Computed values

SiOCH, modeled as methylated amorphous SiO2 with 2.8 Si-CH3 and 1.4 OH per nm², tetraisopropoxohafnium adsorbed, 1.45 nm² cell, gas at 10 Pa / transition-state theory on ωB97M-V//r²SCAN+rVV10 (remark: not checked against measurements; one patch of a glass that a learned potential made; the slab may have a lower form) / lg θ_eq for molecular adsorption at 250 °C, with no reactions considered -4.1